Task: estimate the r2SCAN+rVV10 result for Ca2NiWO6 (P21/c, no. 14).
Answer: computed electronic band gap 2.19 eV